Computed values

At the r²SCAN+rVV10 level, monoclinic Cl8 In1 K2 Pu1 (P2/m, monoclinic) shows a cell volume per atom of 30.4 A^3/atom. According to r2SCAN meta-GGA, tetragonal Ga2 Ni1 Ti3 (P4/mmm, tetragonal) has a cell volume per atom of 14.8 A^3/atom. At the r2SCAN meta-GGA level, hexagonal B2 Ba1 La1 Pt8 (P6/mmm, hexagonal) shows a cell volume per atom of 17.0 A^3/atom. At the r²SCAN+U+rVV10 level, monoclinic CrI2·2H2O (C2/m, monoclinic) shows a cell volume per atom of 16.9 A^3/atom. At the r2SCAN meta-GGA level, tetragonal Ag2 Ge1 La1 Si1 (I4mm, tetragonal) shows a cell volume per atom of 20.3 A^3/atom. At the r2SCAN meta-GGA level, rhombohedral Ca2 Pt3 Sb1 (R-3m, rhombohedral) shows a cell volume per atom of 19.9 A^3/atom. According to r2SCAN meta-GGA, Hf4C2AsS (P-6m2) has a cell volume per atom of 15.3 A^3/atom. At the r2SCAN meta-GGA level, Y3Ni2RhIn3 (P-62m) shows a cell volume per atom of 20.5 A^3/atom. According to r²SCAN+rVV10, triclinic Cl4 Gd1 K1 (P-1, triclinic) has a cell volume per atom of 27.3 A^3/atom. According to r²SCAN+rVV10, monoclinic Pd1 Se3 Sn4 (Pm, monoclinic) has a cell volume per atom of 24.8 A^3/atom. According to r2SCAN meta-GGA, tetragonal Al8 Co4 Hf1 (I4/mmm, tetragonal) has a cell volume per atom of 13.4 A^3/atom. According to r²SCAN+rVV10, monoclinic Ce1 Rb2 Se6 Sm2 (C2/m, monoclinic) has a cell volume per atom of 33.8 A^3/atom. According to r2SCAN meta-GGA, Sr2AgAu6Ge (C2/m) has a cell volume per atom of 23.7 A^3/atom. According to r²SCAN+U, rhombohedral Br8 Pu1 Rb3 Tl3 (R-3m, rhombohedral) has a cell volume per atom of 41.6 A^3/atom. According to r²SCAN+U, Ba2CaCuMn2F14 (C2/c) has a cell volume per atom of 13.7 A^3/atom. According to r2SCAN meta-GGA, Pd12Cu5Au (C2/m) has a cell volume per atom of 14.2 A^3/atom.